GGA-PBEsol gives NaSnCl3 in Cm a mean distance between the sodium site and the 5 closest atoms of 2.812 Å.